Calculated properties

## MnCo2As [Fm-3m]
r2SCAN results
magnetic moment: 1.50 μB per atom

## Pt₇Al [Fm3̄m, cubic], (2 1 1)-oriented surface
r2SCAN results
surface energy: 1.88 J/m²

## CoNi₂OsIr₄Pt₂ [P4/mmm, tetragonal]
r2SCAN results
calculated band gap: 0.00 eV

## Li₃Ga₃N₄ [I4̄2m, tetragonal]
HSE06 results
volume: 9.9 Å³ per atom

## MgMoS₄ [P4̄2m, tetragonal], (0 0 1)-oriented surface
band alignment in G0W0 (on r2SCAN's bands) results
ionisation energy by G0W0 at the most stable face: 7.07 eV
electron affinity by G0W0: 5.23 eV

## lanthanum arsenate [I4₁/a, tetragonal]
HSE06 results
remark: without LO-TO splitting
highest zone-center phonon: 847 cm⁻¹

## Cs2Ba4Sc20Hf2Ge6N17 [I4/mmm]
r2SCAN results
energy above competing phases: 100 meV/atom
states at Fermi level: 0.13 per eV per atom

## Cd₂AlSbO₆ [P2₁/c, monoclinic]
r2SCAN results
volume: 10.9 Å³ per atom